r2SCAN+rVV10 predicts that Ba2GeTe2Se2(011) (P2_1/m) has a surface energy of 0.33 J/m^2.
r2SCAN gives La2Rh4Zn3 (Cmce) a G of 37 GPa and a Young modulus of 102 GPa.